Computed values

Calculations on the (321) face of MnCo<sub>7</sub> (space group Im-3m, #229) with r2SCAN yield a surface energy γ of 2.65 J m-2.
With HSE06, we obtain for RbHCl<sub>2</sub> (space group I4/mcm, #140) a calculated minimum vertical gap between the valence and conduction bands of 6.88 eV and a calculated E<sub>gap</sub> with SO coupling of 6.83 eV.